Q: What does LDA give for a two-dimensional crystal of trigonal Ga<sub>2</sub>TeSe (space group P3m1, #156) (3 monolayers) (remark: doubtful)?
A: The electron affinity (EA) is 4.24 eV.

Q: What does MACE-MPA-0 (machine-learned potential) give for a neutral P-on-N antisite in In3NPAs (space group P3m1) (24-atom cell, from the pure elements)?
A: The defect formation enthalpy ΔH<sub>f</sub> is -1.35 eV.

Task: estimate the RPBE result for a neutral B vacancy (site 1 of 2) in HfZr2MoB8 (space group Pmmm) (24-atom cell).
Answer: density of states within about 0.4 eV of the Fermi energy 0.189 states/eV per atom

Q: What does LDA give for In substituting for Sn (site 3 of 3) in Ge5Sn3 (space group P3m1) (16.7% In)?
A: The calculated highest occupied to lowest unoccupied eigenvalue gap is 0.000 eV.

Task: estimate the HSE06@PBE result for the (010) surface of orthorhombic yttrium thallium bromide (YTlBr<sub>4</sub>) (space group Cmmm, #65) (15.7-Å-thick slab).
Answer: calculated band-gap energy 4.01 eV

Task: estimate the PBEsol+D3(BJ) result for the neutral point defect V<sub>Ga</sub> (next to 1 As and 3 P) in orthorhombic Ga<sub>3</sub>P<sub>2</sub>As (space group Imm2, #44) (cell size N<sub>atoms</sub> = 30).
Answer: calculated largest eigenvalue gap in the neighborhood of the Fermi level 1.259 eV and calculated highest occupied to lowest unoccupied eigenvalue gap 0.000 eV

Q: What does revPBE give for the (001) surface of rocksalt GeC (10.9-Å-thick slab)?
A: The calculated band-gap energy is 0.00 eV.

Q: What does rev-vdW-DF2 give for PbO-type FeTe?
A: The formation energy is -0.04 eV per atom.

Q: What does PET-OMAD-S (machine-learned potential) give for the (010) surface of orthorhombic scandium germanide (ScGe) (space group Cmcm, #63) (5.1-Å-thick slab)?
A: The surface energy per unit area is 1.06 J/m2.

Q: What does PBEsol give for the (11-20) surface of Ca3S2Se (space group P-6m2) (8.0 Å film)?
A: The E<sub>vac</sub> − E<sub>VBM</sub> is 4.63 eV.

Task: estimate the optB88-vdW result for SnSSe (space group P3m1).
Answer: formation energy -0.38 eV per atom

Q: What does SevenNet-0 (machine-learned potential) give for the (0001) surface of β-Sn<sub>3</sub>N<sub>4</sub> (8.6-Å-thick slab)?
A: The surface energy per unit area is 1.40 J/m2.

Task: estimate the vdW-DF result for D022 VAl<sub>3</sub> (remark: doubtful).
Answer: density of states within about 0.2 eV of the Fermi energy 0.190 states/eV per atom

Task: estimate the PBEsol result for Cu substituting for Ni in NiCr2O4 (space group I41/amd) (1 in 4).
Answer: length of lattice vector a 5.818 Å, c-axis length 8.222 Å, mean dopant–neighbour distance over the 4 closest atoms 1.973 Å and volumetric strain based on volume per atom 0.338 %

Task: estimate the PBEsol result for beta-tridymite SiO<sub>2</sub>.
Answer: formation energy -2.87 eV per atom
In the lab, SiO2 (cristobalite) shows a formation enthalpy of -909.5 kJ/mol, or -3.142 eV/atom (298 K, marked uncertain).

Q: What does PBEsol give for the (001) surface of rocksalt LuN (14.1-Å-thick slab)?
A: The vacuum work function is 3.17 eV.

Q: What does LDA give for a two-dimensional crystal of rhombohedral In<sub>2</sub>TeSe (space group R3m, #160) (1-layer)?
A: The cleavage energy is 0.18 J/m2.

Task: estimate the PET-OMat-S (machine-learned potential) result for a neutral Ge-on-Bi antisite (site 1 of 2) in a sheet of GeBi2Te4 (28-atom cell, from the pure elements).
Answer: defect formation enthalpy ΔH<sub>f</sub> 0.06 eV

Task: estimate the HSE06@PBE result for vacancy-ordered double perovskite Cs<sub>2</sub>SnCl<sub>6</sub>.
Answer: calculated band-gap energy 4.04 eV
In experiments on Cs2SnCl6 (Fm-3m), the band gap is 3.9 eV (vacancy-ordered double perovskite).

Q: What does PBE give for orthorhombic cadmium indium aluminum oxide (CdInAlO<sub>4</sub>) (space group Imma, #74)?
A: The ρ is 6.005 g/cm³, the average nearest-neighbour interatomic distance is 2.026 Å, the length of lattice vector a is 6.095 Å, the b-axis lattice constant is 6.434 Å, the c-axis length is 8.977 Å and the average distance from Al to its 6 nearest neighbors is 1.981 Å.

Q: What does PBE+D3(BJ) give for a two-dimensional crystal of monoclinic W<sub>5</sub>S<sub>6</sub>Se<sub>4</sub> (space group Cm, #8) (1-layer)?
A: The average nearest-neighbour interatomic distance is 2.440 Å, the height difference Δz between the highest and lowest atoms is 3.596 Å, the length of lattice vector a is 3.210 Å and the b-axis lattice constant is 27.75 Å.

Task: estimate the PBE result for monoclinic Al<sub>8</sub>P<sub>7</sub>Sb (space group Cm, #8).
Answer: formation energy -0.53 eV per atom

Task: estimate the r2SCAN result for the (001) surface of fcc Ag (6.2-Å-thick slab).
Answer: density of states within about 0.2 eV of the Fermi energy 0.345 states/eV per atom

Q: What does PBE give for the (001) surface of monoclinic scandium aluminum oxide (ScAlO<sub>3</sub>) (space group C2/m, #12) (6.4-Å-thick slab)?
A: The E<sub>vac</sub> − E<sub>VBM</sub> is 6.25 eV.

Q: What does MACE-MPA-0 (machine-learned potential) give for the neutral point defect V<sub>Al</sub> (5-fold site) in rhombohedral aluminum oxide (Al<sub>2</sub>O<sub>3</sub>) (space group R3m, #160) (supercell of 35 atoms, under oxygen-rich conditions)?
A: The defect formation enthalpy ΔH<sub>f</sub> is 3.30 eV.

Task: estimate the PBEsol result for the (100) surface of Sn3Se2Te (space group Immm) (4.4 Å film).
Answer: electron affinity (EA) 3.61 eV

Q: What does PBEsol give for the (010) surface of orthorhombic In<sub>2</sub>AlPSb<sub>2</sub> (space group Imm2, #44) (6.6-Å-thick slab)?
A: The vacuum work function is 4.67 eV.

Task: estimate the PBEsol result for a two-dimensional crystal of ZrSSe.
Answer: E<sub>vac</sub> − E<sub>VBM</sub> 5.79 eV

Q: What does PET-OMat-S (machine-learned potential) give for monoclinic magnesium antimonide (MgSb<sub>2</sub>) (space group P2<sub>1</sub>/m, #11)?
A: The average volume per atom is 27.3 Å³ per atom.

Task: estimate the LDA+U result for the (11-20) surface of rhombohedral ZnGeN<sub>2</sub> (space group R3m, #160) (9.7-Å-thick slab).
Answer: electron affinity (EA) 5.45 eV

Task: estimate the GFN1-xTB (tight binding) result for Sn3Si5 (space group I-42m).
Answer: average volume per atom 18.1 Å³ per atom

Q: What does PBE give for the (111) surface of L12 PdNi3 (space group Pm-3m) (8.4 Å film)?
A: The vacuum work function is 5.00 eV.